| Formula | Space group | Method | Result |
|---|---|---|---|
| TaPd2Cu | Pmmn | r²SCAN | closest Ta–Pd contact distance 2.65 Å; closest Pd–Cu contact distance 2.71 Å |
| AlHfLaPt₂ | I4̄m2 | r²SCAN | closest Hf–Pt contact distance 2.65 Å; closest Pt–Al contact distance 2.65 Å; closest La–Pt contact distance 3.30 Å |
| OPd₂Zr₆ | P2₁/c | r²SCAN | closest Zr–O contact distance 2.25 Å; closest Zr–Pd contact distance 2.67 Å |
| Ag₂AuF₆Zn | P1̄ | r²SCAN | closest Zn–F contact distance 1.94 Å; closest Au–F contact distance 2.05 Å; closest Ag–F contact distance 2.27 Å |